{"formula": "ScRhPdZn", "sg": "F-43m, no. 216", "xc": "r2SCAN", "optical absorption per unit volume of a small spherical particle in water between 400 and 700 nm [μm²/μm³]": 20, "optical absorption per unit volume of a small spherical particle in water between 700 and 1350 nm [μm²/μm³]": 5.3}
{"formula": "RbKPb2F6", "sg": "Amm2, no. 38", "xc": "r2SCAN shifted to the HSE06 gap", "refractive index na at 589 nm": 1.67, "index of refraction along b at a wavelength of 589 nm": 1.66, "index of refraction for c-polarized light (589 nm)": 1.65}
{"formula": "Ag8Au2Sn", "sg": "C2/m, no. 12", "xc": "r2SCAN", "second-order elastic constant C11 [GPa]": 146, "second-order elastic constant C12 [GPa]": 95.7, "second-order elastic constant C13 [GPa]": 72.1, "second-order elastic constant C22 [GPa]": 123, "second-order elastic constant C23 [GPa]": 95.2, "second-order elastic constant C33 [GPa]": 146}
{"formula": "FeNi", "sg": "Fd-3m, no. 227", "xc": "r2SCAN", "Fe 3d contribution to N(EF) in states per eV per Fe atom": 0.75, "Ni 3d contribution to N(EF) in states per eV per Ni atom": 0.68}
{"formula": "TaNiGe", "sg": "Pnma", "xc": "r2SCAN", "avg. Im ε_inter for λ from 800 to 2500 nm": 30}
{"formula": "Cu3AsSe3S", "sg": "Cm, no. 8", "xc": "r2SCAN", "distance between the nearest copper and sulfur atoms [Å]": 2.25, "distance between the nearest arsenic and sulfur atoms [Å]": 2.32, "distance between the nearest copper and selenium atoms [Å]": 2.39}
{"formula": "Tl2ReI2Cl4", "sg": "C2/m", "xc": "r2SCAN+rVV10", "⟨V_Bader⟩(Tl) [Å3]": 30.9, "⟨V_Bader⟩(Re) [Å3]": 14.4, "⟨V_Bader⟩(I) [Å3]": 39.6, "⟨V_Bader⟩(Cl) [Å3]": 28.4}
{"formula": "Ni5Pt7", "sg": "Pm", "xc": "r2SCAN", "ρλ along the worst axis [×10⁻¹⁶ Ω m²]": 15.4, "transport spin polarisation [%]": 36}
{"formula": "AuAlTe2", "sg": "P42/m, no. 84", "xc": "r2SCAN+rVV10 shifted to the HSE06 gap", "index of refraction at 589 nm for light polarized perpendicular to the c-axis": 2.86, "index of refraction for c-polarized light (589 nm)": 2.81}
{"formula": "K2UTe3", "sg": "C2/m, no. 12", "xc": "r2SCAN+rVV10", "mean Bader charge on potassium atoms [e]": 0.79, "mean Bader charge on uranium atoms [e]": 1.79, "mean Bader charge on tellurium atoms [e]": -1.12}
{"formula": "TaV4W5", "sg": "P4/mmm, no. 123", "xc": "r2SCAN", "DOS(EF) [per eV per atom]": 0.81}
{"formula": "SrCaCu", "sg": "Cmcm, no. 63", "xc": "r2SCAN", "remark": "metallic, and in good metals electrons carry most of the heat", "K/μ": 1.88, "vl [km s⁻¹]": 3.48, "shear-wave speed cs [km s⁻¹]": 1.94, "average speed of sound [km s⁻¹]": 2.16, "Debye temp. [K]": 199, "minimum lattice thermal conductivity [W/(m·K)]": 0.39}
{"formula": "La2Rh4Ga3Al", "sg": "P-4m2, no. 115", "xc": "r2SCAN", "distance between the nearest rhodium and gallium atoms [Å]": 2.48, "distance between the nearest rhodium and aluminum atoms [Å]": 2.51, "distance between the nearest lanthanum and rhodium atoms [Å]": 3.24}
{"formula": "Ba3CaNp2O9", "sg": "C2/m, no. 12", "xc": "r2SCAN", "me*[010] [m_0]": 7.6, "me* along a [m_0]": 13}
{"formula": "NaLiZn2Cl6", "sg": "C2/c, no. 15", "xc": "r2SCAN+rVV10", "electric field gradient Vzz at Na [×10²¹ V/m²]": 0.22, "Na quadrupolar asymmetry parameter ηQ": 0.44, "modulus of the sodium nuclear quadrupole coupling e²Qq/h [MHz]": 0.542, "frequency of the uppermost Na NQR line [MHz]": 0.279, "electric field gradient Vzz at Li [×10²¹ V/m²]": -0.093, "Li quadrupolar asymmetry parameter ηQ": 0.27}
{"formula": "Gd5Ru19P12", "sg": "P-62m, no. 189", "xc": "r2SCAN", "DOS(EF) [per eV per atom]": 0.43}
{"formula": "YCu2Ge", "sg": "Cmcm, no. 63", "xc": "r2SCAN", "electric field gradient Vzz at Y [×10²¹ V/m²]": 4.14, "Y quadrupolar asymmetry parameter ηQ": 0.21, "electric field gradient Vzz at Cu [×10²¹ V/m²]": -2.35, "Cu quadrupolar asymmetry parameter ηQ": 0.72, "modulus of the copper nuclear quadrupole coupling e²Qq/h [MHz]": 12.5, "frequency of the uppermost Cu NQR line [MHz]": 6.78}
{"formula": "Mg3MnAu4", "sg": "P4/mmm, no. 123", "xc": "r2SCAN", "μ_Mn [Bohr magnetons]": 4.22}
{"formula": "KZrF5", "sg": "P-1, no. 2", "xc": "r2SCAN", "potassium 3p occupation number per atom": 6.0, "band center ε_3p − E_VBM of occupied K states [eV]": -9.03, "zirconium 4d occupation number per atom": 1.5, "band center ε_4d − E_VBM of occupied Zr states [eV]": -2.84, "fluorine 2p occupation number per atom": 5.6, "band center ε_2p − E_VBM of occupied F states [eV]": -1.53}
{"formula": "Cs3GeSe3", "sg": "C2/m, no. 12", "xc": "r2SCAN+rVV10", "⟨V_Bader⟩(Cs) [Å3]": 39.7, "⟨V_Bader⟩(Ge) [Å3]": 17.5, "⟨V_Bader⟩(Se) [Å3]": 42.3}
{"formula": "Zr2Ni3Si5", "sg": "Ibam, no. 72", "xc": "r2SCAN", "⟨V_Bader⟩(Zr) [Å3]": 13.8, "⟨V_Bader⟩(Ni) [Å3]": 13.8, "⟨V_Bader⟩(Si) [Å3]": 13.8}
{"formula": "Ti6In2O", "sg": "C2/m", "xc": "r2SCAN", "fractional change in magnetic moment per fractional change in volume": 3.71, "bulk modulus −V(∂P/∂V) [GPa]": 117}
{"formula": "Ti5Sn3O", "sg": "P63/mcm, no. 193", "xc": "r2SCAN", "titanium 3d occupation number per atom": 2.9, "centroid of the occupied Ti 3d PDOS (EF = 0) [eV]": -1.69, "tin 5s occupation number per atom": 1.4, "centroid of the occupied Sn 5s PDOS (EF = 0) [eV]": -8.24, "tin 5p occupation number per atom": 3.1, "centroid of the occupied Sn 5p PDOS (EF = 0) [eV]": -3.13}
{"formula": "TiRhAu", "sg": "Cmcm, no. 63", "xc": "r2SCAN", "ρλ along the worst axis [×10⁻¹⁶ Ω m²]": 18.6}